TPSS run on PbSnSSe [P21/m], (010) surface, 4.2 Å film finished: VBM depth below vacuum = 4.8 eV
PBEsol run on ilmenite-type O3SnZn [#148], (10-11) surface plane, 4.4 Å thick layer finished: VBM depth below vacuum = 6.8 eV
HSE12 run on CuIrS2 [P21/m], (010) surface, 12.5 Å film finished: VBM depth below vacuum = 5.9 eV
r2SCAN run on Li2NaSb [#225], (110) surface plane, 16.7 Å thick layer finished: VBM depth below vacuum = 3.9 eV
r²SCAN+D3(BJ)-ATM run on CuO8P2Sr2 [#12], (001) surface plane, 12.6 Å thick layer (remark: not the ground state) finished: VBM depth below vacuum = 5.9 eV
PBEsol run on GeMg2O4 [#55], (010) surface plane, 4.5 Å thick layer finished: VBM depth below vacuum = 5.8 eV
HSE06 run on B2NP [#31], (100) surface plane, 4.3 Å thick layer finished: VBM depth below vacuum = 6.5 eV
PBEsol run on F2KNO [#62], (100) surface plane, 3.4 Å thick layer finished: VBM depth below vacuum = 6.5 eV
HLE16 run on AgBaBiTe3 [#11], (010) surface plane, 4.5 Å thick layer finished: VBM depth below vacuum = 5.9 eV
HSE06 run on Ga3PAs2 [C2221], (110) surface, 5.3 Å film (remark: doubtful: the cells may differ in a second way, such as a distortion that only some of them made, so their differences needn't come from the stated change) finished: VBM depth below vacuum = 5.0 eV
HSE12 run on NO3Sc3 [#11], (010) surface plane, 7.8 Å thick layer finished: VBM depth below vacuum = 5.3 eV
MS-PBEl run on Ba2GeO4 [#139], (001) surface plane, 6.5 Å thick layer finished: VBM depth below vacuum = 2.8 eV